| Compound | Space group | Case | Theory | Remark | M_tot per cell [μ_B] | Maximum spin magnetic moment on a single atom [μ_B] |
|---|---|---|---|---|---|---|
| Rb7Au5O2 | Immm | N substituting for O, 1 in 4 | r²SCAN | - | 1 | 0.636 |
| AgAlS₂ (silver aluminum sulfide) | #156 | substitutional bismuth impurity at the sulfur site (4-fold site), 12.5% Bi-doped | PBE0 | doubtful | 0.000 | 0.000 |
| C₃N₆Y₂ | #12 | substitutional ruthenium impurity at the yttrium site, 1/6 substitution | AM05 | - | 1 | 0.701 |
| PbFCl-type CaClH | #129 | substitutional lutetium impurity at the calcium site, 1/8 substitution | r²SCAN+D3(BJ) | - | 1 | 0.124 |
| As₄In₆PSb | #156 | neutral vacancy on the indium sublattice (site 5 of 6), 36-atom supercell | GAM | doubtful: the moment doesn't fit the electron count, so bands are partly filled on this k-mesh | 0.680 | 0.108 |
| InGa₃Al₂N₆ (indium gallium aluminum nitride) | #3 | neutral vacancy on the nitrogen sublattice (next to 1 Al, 2 Ga and 1 In), 24-atom supercell | HSE06 | doubtful | 0.500 | 0.116 |
| Ba₄Bi₂S (barium bismuth sulfide) | #12 | neutral vacancy on the sulfur sublattice, 28-atom supercell | r²SCAN | doubtful: the moment doesn't fit the electron count, so bands are partly filled on this k-mesh | 1.64 | 0.060 |
| SnS2 | R-3m | B substituting for Sn (site 1 of 2), 1 in 12 | rVV10 | - | 1 | 0.317 |